TiAgAl2 [P3m1, #156] was studied in rev-vdW-DF2, where its average DOS within approximately ±0.2 eV of the Fermi level equals 0.915 states/eV per atom and its Fermi-surface average of v_F equals 2.395 10⁵ m/s.
calcite calcium carbonate [R-3c, #167] was studied in PBE0@PBE, where its calculated E_g equals 8.0 eV.
CsO3Cl [R3m, #160] was studied in GW (G0W0@PBE) (remark: doubtful: the step to a band edge, which was taken from another method's bands, may not hold here), where its calculated E_g equals 8.7 eV.
α-zirconium [P63/mmc, #194] was studied in PW91, where its ρλ along the c-axis equals 10.27 10⁻¹⁶ Ω m².